Calculated properties

According to HSE, a substitutional Bi impurity at the S site in 2H-tungsten disulfide (chemical potentials referenced to the elemental phases) (remark: not checked against measurements) has a ΔH_f (E_F = E_VBM + E_g/2) of 2.72 eV, a lowest-formation-energy charge state at midgap of -1 e, a formation energy in the 0 charge state with the Fermi level at the valence band maximum of 3.31 eV and a formation energy in the -1 charge state with the Fermi level at the valence band maximum of 3.51 eV.